Compound & Space group & Case & Functional & Remark & Formation energy [eV/atom] & experimental value \\
\hline
CuAl2-type CrSb2 & I4/mcm & - & DFT-LDA & doubtful: it includes the strain energy of another functional's geometry & 0.20 & - \\
Cd$_2$HgSTe$_2$ & Imm2 & - & WC & doubtful: it includes the strain energy of another functional's geometry & -0.30 & - \\
Hf2Sn2S5Se3 & Pm & - & PET-OMAD-S (machine-learned potential) & doubtful: it includes the strain energy of another functional's geometry & -0.91 & - \\
IrPtSi$_2$ & P2$_1$/m & - & MACE-MPA-0 (machine-learned potential) & - & -0.72 & - \\
Pd2Pt2GeSi3 & Pm & - & PET-OMat-S (machine-learned potential) & - & -0.56 & - \\
Y4Pt4SnGe3 & P-43m & - & MACE-MPA-0 (machine-learned potential) & - & -0.93 & - \\
LaBiPb$_2$ & P4/mmm & - & r²SCAN+SOC & doubtful: it includes the strain energy of another functional's geometry & -0.60 & - \\
InAlGaAs$_3$ & C222$_1$ & - & PET-MAD-S 1.6 (machine-learned potential) & - & -0.46 & - \\
ZrSnS$_4$ & P2/m & - & PBE+D3(BJ) & - & -1.05 & - \\
Os2Ru2GeSn3 & P1 & - & SCAN & doubtful: it includes the strain energy of another functional's geometry & 0.17 & - \\
alpha-quartz SiO$_2$ & P3$_2$21 & - & r2SCAN meta-GGA & doubtful: it includes the strain energy of another functional's geometry & -3.06 & formation enthalpy = -910.94 kJ/mol (alpha quartz) \\
Sn2SiGeO8 & Imm2 & - & PBE+D3(BJ) & - & -1.75 & - \\
CdZn2O3 & P3m1 & - & PBEsol+D3 & doubtful: it includes the strain energy of another functional's geometry & -1.31 & - \\
Rb$_4$PdPtC$_4$ & C2/m & - & GGA-PBE & - & -0.07 & - \\
Sb6SSe4Te4 & Cm & sheet, 1 layer & rVV10 & - & -0.14 & - \\
W$_2$Mo$_2$S$_7$Se & Pm & 2D form, 1L nanosheet & DFT-LDA & doubtful: it includes the strain energy of another functional's geometry & -0.98 & - \\